Simulation summary

Task: estimate the PBEsol result for Li2Sn2C3 (R3m) (at 2 GPa).
Answer: volume per atom 13.6 Å³/atom

Task: estimate the PBEsol result for tetragonal PbRbI$_2$Br (P4/mmm).
Answer: enthalpy of formation -1.18 eV atom⁻¹

Q: What does PBE give for rhombohedral Ti$_4$ZrN$_5$ (R$\bar{3}$m)?
A: The enthalpy of formation is -1.71 eV atom⁻¹.

Task: estimate the r2SCAN result for orthorhombic VNbTi$_2$N$_4$ (Pmmm) ((001) in-plane biaxial strain of -3%, no out-of-plane cell relaxation).
Answer: mean density of states in a window of roughly ±0.2 eV centred on E$_F$ 0.514 states/eV per atom, total energy per atom referenced to zero strain 43.34 meV per atom and mean in-plane normal stress in the tension-positive convention -25.34 GPa

Task: estimate the MACE-MPA-0 (machine-learned potential) result for hexagonal SnInAgAu$_2$ (P$\bar{6}$m2).
Answer: bulk modulus 63 GPa

Task: estimate the SevenNet-0 (machine-learned potential) result for tetragonal Zr$_2$TiSiO$_8$ (I$\bar{4}$).
Answer: modulus of rigidity (Hill average) 47.74 GPa, isotropic Young's modulus in the Voigt–Reuss–Hill (VRH) scheme 132.5 GPa, elastic constant C$_{11}$ 315.1 GPa, elastic constant C$_{12}$ 185.2 GPa, elastic constant C$_{13}$ 124.3 GPa and elastic constant C$_{33}$ 288.8 GPa

Task: estimate the vdW-DF-C09 result for monoclinic Zn$_2$CdMgO$_4$ (Pm).
Answer: volume per atom 13.4 Å³/atom

Task: estimate the HSE06@PBE result for trigonal HgCd$_2$S$_2$Se (P3m1) (+0.8% (0001) biaxial strain).
Answer: calculated minimum direct band gap 0.948 eV